Calculated properties

* Al [Fm-3m], cleavage through a sheet of interstitial H in the (111) plane, 7.26 H per nm² or 1 per 2 primitive cells of the plane, neutral cell, cut between atomic planes 2.30 Å apart: RPBE on rescaled r²SCAN geometries (remark: not checked against measurements) relaxed W_sep (total for the two surfaces) 0.906 J m-2
* cubic copper [#225], (111) cleavage with Al replacing Cu atoms at the fracture plane, 4.52 Al per nm² or 1 per 4 primitive cells of the plane, neutral cell, cut between atomic planes 2.06 Å apart: r2SCAN (remark: not checked against measurements) relaxed W_sep (total for the two surfaces) 2.97 J m-2